First-principles data

According to HSE12, Rh2NiInB (P4/mmm) has an average DOS within approximately ±0.4 eV of the Fermi level of 0.120 states/eV per atom.